DFT results

When monoclinic Na3CeSn2S6 (C2/m, #12) is calculated with r2SCAN, the g(EF) is 0.43 per eV per atom.

We ran r2SCAN on orthorhombic YbGa2Ge3 (Cmc21, #36) and found that its unscreened Drude ħω_p is 1.22 eV, its smallest principal value of unscreened ħω_p is 0.76 eV, its lowest-energy plasmon is 14.89 eV, its solar absorptance αs (opaque) is 53 %, its visible light transmittance of a 10 nm film is 20 % and its energy width ΔE of the hyperbolic window is 0.00 eV.

We ran r2SCAN on Pt2In3 (P-3m1) and found that its resistivity–mean free path product along the worst axis is 29.1 ×10⁻¹⁶ Ω m².

We ran HSE06 on monoclinic Ag5BiSe5 (C2/m, #12) and found that its calculated energy gap is 0.00 eV.